Simulation summary

compound & symmetry & method & average nearest-neighbor distance around Cu (CN = 6) [angstrom] & average nearest-neighbor distance around Ag (CN = 6) [angstrom] \\
\hline
RbCuAg$_2$TeSe & Cm & HSE06 hybrid DFT & 2.711 & 2.830 \\